Calculated properties

We ran PBE on NaB2F7 in C2/c and found that its density is 1.92 g/cm³, its energy above competing phases is 4 meV/atom and its cohesive energy is 5.07 eV/atom.
We ran r²SCAN+rVV10 on tetragonal LaBi2O4Cl in P4/mmm and found that its density is 7.76 g/cm³, its energy above competing phases is -57 meV/atom and its cohesive energy is 5.00 eV/atom.
When orthorhombic Na5TlO4 in P21212 is calculated with r2SCAN, the density is 4.32 g/cm³, the energy above competing phases is 24 meV/atom and the cohesive energy is 3.20 eV/atom.
When tetragonal ZrCo4P2 in P42/mnm is calculated with r2SCAN, the density is 7.70 g/cm³, the cohesive energy is 5.17 eV/atom and the states at Fermi level is 0.53 per eV per atom.
We ran r2SCAN on Y2Ir5B4 in P4/mmm and found that its density is 12.80 g/cm³, its energy above competing phases is 276 meV/atom, its cohesive energy is 6.79 eV/atom and its states at Fermi level is 0.40 per eV per atom.
We ran PBE on TaIrGe in Pnma and found that its density is 15.66 g/cm³, its cohesive energy is 6.84 eV/atom and its states at Fermi level is 0.21 per eV per atom.
We ran r²SCAN+rVV10 on orthorhombic CuFeI3 in C2221 and found that its density is 5.16 g/cm³ and its cohesive energy is 2.93 eV/atom.
We ran r2SCAN on rhombohedral Na2GeB3 in R-3m and found that its density is 2.78 g/cm³, its energy above competing phases is 49 meV/atom and its cohesive energy is 4.20 eV/atom.
We ran r2SCAN on orthorhombic Mg3Pt5O12 in Cmmm and found that its density is 9.25 g/cm³ and its cohesive energy is 4.71 eV/atom.
We ran PBE on tetragonal Cs5GdTe4 in I-4 and found that its density is 3.85 g/cm³, its energy above competing phases is 45 meV/atom and its cohesive energy is 2.84 eV/atom.
We ran r²SCAN+U on monoclinic Fe3O4F in Cc and found that its density is 4.86 g/cm³ and its energy above competing phases is 43 meV/atom.
We ran r2SCAN on tetragonal ScMnH4 in P4/mmm (treated as non-magnetic) and found that its density is 4.22 g/cm³, its cohesive energy is 3.02 eV/atom and its states at Fermi level is 0.29 per eV per atom.